DFT results

harmonic transition-state theory on optB88-vdW//rev-vdW-DF2 run on Al(N(CH3)2)F* → AlF* + N(CH3)2* on the Al/Ru-terminated RuAl(110) surface (remark: the same calculation in rev-vdW-DF2 missed its lab check on barriers) finished: log10 of the forward rate constant in s⁻¹ (200 °C) = 7.5, log10 of the forward rate constant in s⁻¹ (300 °C) = 8.3, log10 of the forward rate constant in s⁻¹ (400 °C) = 8.9, log10 of the backward rate constant in s⁻¹ (300 °C, per site at unit coverages) = 10.7